Formula  Space group  Case  Functional  Work function [eV]
Sc5SiTe5  C2/m  (101) surface  r2SCAN  4.0